{"formula": "RuPt", "sg": "No. 129", "xc": "MACE-MPA-0 (machine-learned potential)", "volume [Å³/atom]": 15}
{"formula": "Ca₂PdCuN₂", "sg": "No. 47", "xc": "DFT-LDA", "remark": "doubtful: it includes the strain energy of another functional's geometry", "formation energy [eV/atom]": -0.8}
{"formula": "MgSbO₂F", "sg": "No. 11", "case": "+2% uniaxial strain along [001]", "xc": "HSE06+BSE", "refractive index at 589 nm with excitons": 2.206}
{"formula": "Sc9Hf2Zr", "sg": "Immm", "case": "-0.75% uniaxial strain along [010]", "xc": "SevenNet-0 (machine-learned potential)", "lowest optical phonon at the zone centre (negative if imaginary) [cm⁻¹]": 48.68}
{"formula": "SrLaIr", "sg": "No. 156", "xc": "DFT (PBEsol)", "remark": "without LO-TO splitting", "highest zone-center phonon frequency [cm-1]": 144}
{"formula": "MgYIr₂Ga₂", "sg": "No. 164", "xc": "PET-OMat-S (machine-learned potential)", "volume [Å³/atom]": 18}
{"formula": "Sr₂AuCu", "sg": "No. 38", "xc": "HSE06 hybrid DFT", "calculated band gap [eV]": 0.0}
{"formula": "CoV", "sg": "No. 221", "xc": "HSE06 hybrid DFT", "calculated band gap [eV]": 0.0}